La2Ag4ZnIn3 (#38) by HSE (remark: doubtful: this method may have relaxed the cell to another structure than the given one) -> volume 24.0 Å³/atom
Y4Au3Li (#123), +2.4% biaxial (001) strain at constant perpendicular cell length by PET-OMat-S (machine-learned potential) (remark: without LO-TO splitting) -> top optical phonon 293 cm-1
HfTiIn (P4/nmm) by PET-OMat-S (machine-learned potential) -> lowest optical phonon at the zone centre (negative if imaginary) 70.37 cm⁻¹
Li2Ga2SeTe3 (C2) by r2SCAN+D3(BJ)+SOC -> energy of formation -0.80 eV/atom
Zr2MoTiSi4 (#6) by SCAN (remark: doubtful: it includes the strain energy of another functional's geometry) -> energy of formation -0.67 eV/atom
MgHgSe2 (#31) by HSE -> energy of formation -0.79 eV/atom
TiNb2Al9 (#69), under 2.5 GPa pressure by r²SCAN -> longest distance from Ti to its first shell of neighbours 2.856 Å, change in volume -1.851 %
Mg2CoSn (#194), +2% strain along [11-20], no Poisson relaxation by v2-sregTM -> theoretical band gap 0.00 eV